Task: estimate the RPBE//rev-vdW-DF2 result for the reaction Co(iPr-amd)2(g) + CH3OH(g) → Co(s) + 2 HiPr-amd(g) + HCHO(g) (HiPr-amd: N,N'-diisopropylacetamidine, iPr-amd: N,N'-diisopropylacetamidinate) (remark: this method missed its lab check, putting depositions too far uphill).
Answer: reaction energy without zero-point or thermal corrections -0.86 eV, thermodynamic driving force as ΔG of reaction at 200 °C, each gas at 1 bar -1.86 eV, thermodynamic driving force as ΔG of reaction at 300 °C, each gas at 1 bar -2.05 eV and thermodynamic driving force as ΔG of reaction at 400 °C, each gas at 1 bar -2.24 eV

Task: estimate the r2SCAN-D4/SMD//B3LYP-D4 result for the aqueous-phase HF plus H3O⁺ step cleaving the Ge-Ge bond of GeH(OH)2-GeH3 (cluster representation of germanium) (1 M pre-complexed etchant, +3 explicit H2O, associative route) (remark: this method missed its lab check; ωB97M-V's barriers for Ge and SiGe are far above those from measured etch rates).
Answer: activation free energy at 25 °C (largest rise from the reactants or any earlier minimum, on or off the pathway) 153.7 kJ mol⁻¹ and log10 of the reaction rate per bond in 1/s from the Eyring equation at 25 °C with the preassociated etchant complex at 1 M -14.1

Task: estimate the hybrid DFT (HSE06) result for a near-interface Si dangling bond (two C and one O back-bonds) at SiO2/3C-SiC(001) (0.7 Å into the 3C-SiC from interface 1) (remark: one site in one model).
Answer: total spin moment in charge state 0 1 μ_B, d(Si–O), shortest bond of the Si atom, q = 0 1.657 Å, IAO partial charge on Si (charge state 0) 1.00 e and highest Hirshfeld atomic spin density, on Si, q = 0 0.57 μ_B

Task: estimate the RPBE//rev-vdW-DF2 result for TiCpCl3 adsorbed on Al-terminated Al3Ti(110) precovered with 8.6 Cl per nm² (cell cross-section 1.4 nm^2) (remark: the same calculation in rev-vdW-DF2 missed its lab check on clean surfaces; the surface itself rearranges; an adsorbed state may be short-lived; may include a further rebuilding of the surface; the layer is metastable; it binds differently on the clean surface).
Answer: ΔE_ads relative to the clean surface (positive = weaker adsorption) 0.79 eV

Task: estimate the r2SCAN+rVV10 result for β-Si3N4(0001) with 6.0 F and 6.0 NH per nm², after adsorbing 5.3 HF per nm² (1.50 nm² cell) (remark: a rebuilt layer, which a real surface needn't reach).
Answer: Bader charge before modification (mean), lifted surface N bonded to 2 added H -2.01 e and mean Bader charge of lifted surface N bonded to 2 H from the added atoms, after modification -1.10 e

Task: estimate the hybrid DFT (HSE06) result for Li on Ga's site next to Mn on Ga's site in wurtzite GaN [P63mc] (charge +1, spin 1/2, about Cs symmetry, nucleus: Ga with 4 N at 1.93 to 2.02 Å, 3.2 Å from the atom with the most spin, mean of 2 alike) (remark: the ground state is unsure; may not be the lowest state of this charge; may be spin-contaminated; the isotropic part lacks core polarization).
Answer: Fermi contact term for ⁶⁹Ga 53.1 MHz and ⁶⁹Ga anisotropic hyperfine parameter b (A∥ = a + 2b) 3.88 MHz

Task: estimate the DFT (r2SCAN) result for (100) cleavage with Sc replacing Mo atoms at the fracture plane in cubic Mo [Im-3m] (scandium sheet concentration 2.52/nm², equivalent to 1 in every 4 primitive planar cells, neutral supercell, split at an interlayer distance of 1.58 Å) (remark: r2SCAN probably overstates the clean faces' magnetism).
Answer: rigid decohesion energy at an opening of 0.25 Å 0.436 J/m², rigid decohesion energy at an opening of 0.45 Å 1.118 J/m², rigid decohesion energy at an opening of 0.65 Å 1.899 J/m², rigid decohesion energy at an opening of 0.9 Å 2.851 J/m², rigid decohesion energy at an opening of 1.4 Å 4.364 J/m² and rigid decohesion energy at an opening of 2.2 Å 5.768 J/m²

Task: estimate the PBEsol ΔSCF on r2SCAN+rVV10 geometries result for an O atom (bonded to Ru, and to Ta of the surface; one of 4 alike) of intact adsorbed RuO4 on distorted cubic TaN(100) without adsorbates (surface coverage 0.65 nm⁻²) (remark: not checked against measurements; the thin slab distorts; the surface is metastable, as it has a lower form; partly dissociated, with a bond stretched by over 18%; may be in another magnetic state; the slab is probably too thin, so it may be 0.4 eV off; a bond of the surface opens).
Answer: O 1s binding energy shift relative to O bonded to Ru in gas-phase RuO4 (work function of the adsorbate-free surface added) -5.63 eV

Task: estimate the HSE06 at r2SCAN's lattice result for the O-C pair (O_N–C_N) in c-BN (q = 0, point group Cs).
Answer: interatomic distance d_C–B from the defect C, averaged over 4 adjacent B atoms 1.551 Å and interatomic distance d_O–B from the defect O, averaged over 3 adjacent B atoms 1.614 Å

Task: estimate the HSE06 on r2SCAN geometries result for an O atom (bonded to 2 Ga and 1 Zn; to 2 Ga and 2 Zn without the defect; 2.29 Å from the defect) at an O vacancy (charge +2; the missing O was bonded to 2 Ga and 2 Zn; nearest metals Ga at 2.2 Å, Zn at 2.4 Å, Zn at 2.5 Å, Ga at 2.6 Å and Ga at 3.2 Å) in amorphous Ga-Zn oxide (Ga:Zn = 1:1) (remark: such values missed their lab check; a learned potential made the glass).
Answer: electric quadrupole coupling constant C_Q of the O-17 nucleus 5.38 MHz

Task: estimate the r2SCAN+rVV10 result for Ge(110) with top-site H termination (one H per top Ge atom) and 2.2 Br per nm² substituted for H (1.36 nm^2 surface supercell).
Answer: number of severed backbonds in the slab cell 0

Q: What does PBEsol + non-self-consistent spin-orbit coupling on rescaled r2SCAN geometries give for a freestanding (110) thin film (t = 1.12 nm) of cubic Mo3 Si1 [Pm-3n] (13 atomic planes, both outermost planes Si, [1-10] transport at 300 K) (remark: not checked against measurements)?
A: The Sharvin conductance per width G_Sh/W at a Fermi-level offset of -0.2 eV is 5.65 G₀/nm, the Sharvin conductance per width G_Sh/W at a Fermi-level offset of -0.1 eV is 5.81 G₀/nm, the Sharvin conductance per width G_Sh/W at a Fermi-level offset of +0.1 eV is 6.04 G₀/nm and the Sharvin conductance per width G_Sh/W at a Fermi-level offset of +0.2 eV is 6.71 G₀/nm.

Task: estimate the rev-vdW-DF2 result for cyclo[CH(SiH3)CHCHCHCH] adsorbed on Si-terminated HfSi(210) (axes b < c < a).
Answer: max. C-C bond length (adsorbate) 1.49 Å

Task: estimate the dielectric-dependent r2SCAN hybrid on r2SCAN geometries result for Ni on Ga's site at the As core of the perfect 60° dislocation in GaAs [F-43m] (Burgers vector 1/2⟨110⟩, line along ⟨110⟩, glide plane (111), core structure: glide set, with a 5/7 ring and a single period, one defect per 16.0 Å of line) (remark: the same calculation in r2SCAN missed its lab check in Si; includes the potential of a charged line, which depends on the cell).
Answer: binding energy to the dislocation in charge state -1 (positive = attractive) 0.43 eV

Task: estimate the r2SCAN+rVV10 result for one adsorbed Pt atom on an Al(110) substrate (remark: the adatom is metastable, as it's lower once it enters or rearranges the surface).
Answer: shortest distance to an Al atom at the most stable adsorption site 2.38 Å, elevation above the unadsorbed surface's outermost atom at the energetically lowest site 0.84 Å, Bader charge at the lowest-energy site -2.92 e and magnitude of the adatom's Hirshfeld magnetic moment (spin only) at the lowest-energy site 0.00 μ_B

Task: estimate the rev-vdW-DF2 result for ring fragment cyclo[C(CH3)N(CH3)SiHN(CH3)] on Ni/Si-terminated NiSi(010), axes b < a < c (remark: this method missed its lab check).
Answer: formation energy ΔE_f with respect to gaseous CH4, NH3, SiH4 and H2 1.98 eV